Calculated properties

## a free-standing (100) film of 6 cation layers cut from polar orthorhombic (Pca21) ZrO2, polar axis c, 1×2 cell, bare, doped with 1 Al for Zr and 1 F for O per 51 Å² cell, dopants in the middle layers
LDA on r²SCAN+rVV10 geometries results
remark: not checked against measurements; the doped film is only metastable
solution energy (taking up corundum and HF and giving off monoclinic ZrO2 and H2O): 0.021 eV per Al
magnitude of the change on doping in the vacuum-level step: 0.05 eV

## near-interfacial V_O defect with one N atom added, a-SiO$_{2}$ on a-InGaZnO$_{4}$, 2.2 Å into the amorphous InGaZnO4 from interface 1
HISS results
remark: one site in one model; a lower structure may be missing; the passivant doesn't stay bonded at the defect; includes a wider rearrangement of the stack; an unsure charge correction; not checked against measurements
binding energy (positive if bound) relative to a free N atom (Fermi level at the VBM of amorphous InGaZnO4): 8.65 eV
binding energy (positive if bound) relative to a free N atom (Fermi level at mid-gap of amorphous InGaZnO4): 3.33 eV

## polar orthorhombic (Pca21) Hf0.75Zr0.25O2 with Gd on 12.5% of the cation sites and compensating vacancies on 3.12% of the O sites, stress-free, one quasi-random Hf21Zr7Gd4O62 cell
r²SCAN+rVV10 results
remark: not checked against measurements
mean optical permittivity: 4.69

## the reaction AlH3(N(CH3)3)* → AlH3* + N(CH3)3* on Al-terminated NiAl(100)
optB88-vdW//rev-vdW-DF2 results
remark: this method puts whole depositions too far uphill
reaction energy (each species adsorbed separately): 0.12 eV

## c-In$_{2}$O$_{3}$, silicon-titanium pair (Si$_{\mathrm{In}}$–Ti$_{\mathrm{In}}$), charge +2, C1 symmetry, local vibrational mode: the 4th highest of 5 found about its light atoms, mostly of atoms other than the defect's Si
r2SCAN meta-GGA results
remark: its lab check passed, but had no case like this
harmonic wavenumber: 709 cm-1
harmonic wavenumber (³⁰Si in place of ²⁸Si at the defect's Si): 707 cm-1

## one Zr atom on free-standing monolayer 1T-ZrS2 with two S vacancies, one in each face and as close as they can be, where it lands
r²SCAN+rVV10 results
remark: this method missed its lab check
distance from the sheet's mid-plane: 2.33 Å

## clean Si$_{0.5}$Ge$_{0.5}$(001)-2×1, band of the Si-Si stretch of SiH2 bonded to two Si (mixed with the Si-Si stretch of SiH3 bonded to Si; one mode per cell) at the reacting site after the step Si2H6(g) → Si2H5* + H* (at the two atoms of one dimer (bare Si and bare Si)), 2.5 nm² cell
r²SCAN+rVV10 results
remark: the product may have lower forms
mean length of the stretching bonds: 2.335 Å
Cartesian force constant between the bond's two atoms (along the bond): 8.9 eV/Å²
share of the named motion in the band: 52 %

## gallium zinc oxide (amorphous, 1 Ga per 5 Zn), Zn atom (bonded to 4 O at 1.96 to 2.17 Å), defect-free, quenched sample 7
r²SCAN with semicore states results
remark: such values missed their lab check; a learned potential made the glass
quadrupole coupling C_Q of ⁶⁷Zn: 27.3 MHz

## aqueous equilibrium [Hg(C2H5NO2)(OH)]⁺ + C2H4NO2⁻ + H2O ⇌ [Hg(C2H4NO2)2(H2O)2], ligand, in any protonation state: glycinate
r²SCAN-D4/SMD//B3LYP-D4 with no outer waters results
remark: the same calculation in ωB97M-V/SMD missed its lab check; the method's mean absolute error on like measurements is 10.1 log units
log10 of the binding constant at 25 °C: 11.6

## InAlP$_{2}$ [No. 115], carbon on the aluminum site, with the pure elements as reservoirs
HSE06 hybrid DFT results
remark: not checked against measurements
formation energy with Fermi level in mid gap: 5.64 eV
most stable charge with Fermi level in mid gap: 1 e
formation energy with Fermi level at valence band top (charge +1): 4.51 eV
formation energy with Fermi level at valence band top (charge 0): 5.89 eV
formation energy with Fermi level at valence band top (charge -1): 7.38 eV

## 2×1-reconstructed Si(001) with unrebonded SB steps, otherwise H-terminated, reaction Si3H8(g) → SiH(SiH3)2* + H* (dissociative adsorption) at two neighbouring atoms of a step's edge (bare Si and bare Si), 4.73 nm² cell
r²SCAN+rVV10 results
remark: its electronic state is in doubt
zero-point correction to the activation barrier (from the adsorbed state): -0.10 eV
zero-point correction to the transition-state energy (relative to the separated reactants): -0.08 eV

## HfZrO$_{4}$ [No. 7], tungsten-vacancy pair (W$_{\mathrm{Hf}}$–v$_{\mathrm{Zr}}$), polar orthorhombic phase, Hf and Zr in alternate (001) planes, charge -3, spin 1/2, about C1 symmetry, nucleus: O with 1 W at 2.09 Å, 2 Zr at 2.14 to 2.38 Å and 1 Hf at 2.23 Å, 2.09 Å from the atom with the most spin
r²SCAN on HSE06 geometries results
remark: in a test radical the isotropic part was over 25% off the all-electron value
isotropic ¹⁷O hyperfine coupling a: -4.57 MHz
axial ¹⁷O hyperfine coupling b (A∥ = a + 2b): -4.84 MHz